compound  space group  case  functional  cell volume per atom [A^3/atom]
CaZrPI  R3m  -  MS0  25.9
tetragonal Nb5Te2  I4/mmm  (001) plane strained biaxially by +2%  rev-vdW-DF2  21.4
trigonal PbCo2F6  P-31m  -  DFT-PBEsol  14.3
trigonal MgInMnCl6  P312  -  DFT (r2SCAN)  23.9